Computed values

## HfS2 (space group Fd-3m)
SG4 results
G_H: 31.69 GPa
E_Hill: 77.11 GPa
elastic tensor component C11: 75.68 GPa
elastic tensor component C12: 30.19 GPa
elastic tensor component C44: 39.57 GPa
polycrystalline Poisson's ratio ν (Hill average): 0.217

## orthorhombic Al4Co6TiW (space group Pmmm)
PET-OMat-S (machine-learned potential) results
G_H: 76.28 GPa
E_Hill: 199.9 GPa
highest phonon frequency at q = 0 for the cell used in the calculation: 348.8 cm^-1
polycrystalline Poisson's ratio ν (Hill average): 0.310
longitudinal wave speed c_L in a polycrystal: 5.969 km/s
v_t (polycrystal): 3.130 km/s

## monoclinic Al10As7Ga2PSb4 (space group Cm)
PET-MAD-S 1.6 (machine-learned potential) results
G_H: 34.91 GPa
E_Hill: 88.17 GPa
highest phonon frequency at q = 0 for the cell used in the calculation: 415.6 cm^-1
ΔH_mix relative to GaAl5As4Sb2 (P3m1) and GaAl5P4Sb2 (P3m1): 4.700 meV per atom
polycrystalline Poisson's ratio ν (Hill average): 0.263
Vickers hardness H_V from an empirical formula: 5.271 GPa

## Ba2TiSnO6 (space group P4/mmm)
GAM results
G_H: 91.18 GPa
E_Hill: 224.9 GPa
elastic tensor component C11: 272.4 GPa
elastic tensor component C12: 64.05 GPa
elastic tensor component C13: 88.55 GPa
elastic tensor component C33: 237.1 GPa